First-principles data

Task: estimate the CHGNet 0.3.0 (machine-learned potential) result for magnesium selenide in P4₂/mnm (+1.6% biaxial (100) strain at constant perpendicular cell length).
Answer: strain energy per atom 3.601 meV atom⁻¹ and mean in-plane stress σ∥ (positive = tensile) 1.774 GPa

Task: estimate the PBEsol result for ordered In₀.₂₅Al₀.₇₅As in I4/mmm.
Answer: volume per atom 19.4 A^3/atom

Q: What does PBEsol give for TlBiS2 in R3m (remark: without LO-TO splitting)?
A: The highest Γ-point phonon frequency is 243 cm-1.

Task: estimate the r²SCAN result for CdGaSbSe in R3m (ε_biax = -1% in the (0001) plane).
Answer: calculated minimum direct band gap 0.549 eV

Q: What does HSE06 give for ordered CaMgAu₂Al₀.₅Ga₀.₅ in C222 (ε_biax = -4.5% in the (010) plane) (remark: doubtful)?
A: The DOS near EF (about ±0.2 eV) is 0.368 states/eV per atom.

Task: estimate the HSE06 result for Co₃IrSb₄TeSe₃ in R3.
Answer: calculated bandgap 1.12 eV

Q: What does mBJ give for potassium azide in R-3m?
A: The electron effective mass m* is 1.84 mₑ.

Q: What does PET-MAD-S 1.6 (machine-learned potential) give for LaCdSi₂ in P-3m1?
A: The VRH shear modulus G is 29.29 GPa, the Young's modulus (Voigt–Reuss–Hill average) is 77.00 GPa, the elastic stiffness coefficient c11 is 118.3 GPa, the elastic stiffness coefficient c12 is 52.23 GPa, the elastic stiffness coefficient c13 is 45.20 GPa and the elastic stiffness coefficient c33 is 103.5 GPa.

In the lab, unstrained AlSCl (orthorhombic) shows a density of 1.87 g/cm³.
Task: estimate the HSE06+D3 result for AlSCl in P3m1 (+0.5% strain applied along the [1-100] axis).
Answer: lattice parameter a 3.636 Å, cell parameter along the c axis 6.315 Å, volumetric mass density 2.177 g/cm^3, mean NN distance 2.150 Å, shortest Cl–neighbor distance in the first coordination shell 2.075 Å and longest Cl–X distance (X = first-shell neighbor) 2.075 Å

Q: What does HSE06 give for Pb₃Sn₃SeS₅ in Cm (+1.5% biaxial (100) strain at constant perpendicular cell length) (remark: without LO-TO splitting)?
A: The highest Γ-point phonon frequency is 238 cm-1.

In the lab, unstrained GeBi2Te4 (R-3m) shows a band gap of 0.18 eV.
Task: estimate the optB86b-vdW result for GeBi2Te4 in R-3m (-1.5% uniaxial strain along [1-100]).
Answer: calculated minimum direct band gap 0.672 eV

Task: estimate the r²SCAN result for In₄Sn in C2/m (ε_biax = +1.5% in the (001) plane).
Answer: lattice parameter a 5.674 Å, b-axis lattice constant 3.543 Å, cell parameter along the c axis 13.45 Å, volumetric mass density 7.101 g/cm^3, mean NN distance 3.253 Å and shortest In–neighbor distance in the first coordination shell 3.240 Å

Q: What does r²SCAN give for CaLaRu₂Sn₂ in P4mm?
A: The formation energy is -0.53 eV/atom.

Q: What does PBEsol give for Mg₃Zn₃S₄Te₂ in P3m1?
A: The elastic stiffness coefficient c44 is 11.37 GPa, the Voigt-Reuss-Hill Poisson ratio ν_VRH is 0.354, the longitudinal wave velocity of the polycrystalline aggregate is 4.522 km s⁻¹, the isotropic aggregate VS is 2.150 km s⁻¹ and the Debye temperature derived from elastic moduli is 250.4 K.

Q: What does LDA give for Rb2SiGeH6 in Pm?
A: The electron effective mass m* is 0.96 mₑ.

Q: What does PBEsol give for Na₂GeBr₄ in Cmmm (remark: doubtful)?
A: The harmonic average of the effective mass of holes over crystal directions is 1.892 mₑ.